First-principles data

According to r2SCAN, F₆Fr₃Zn (Fm-3m) has a site moments (Zn) of 0.25 μB and a site moments (F) of 0.12 μB.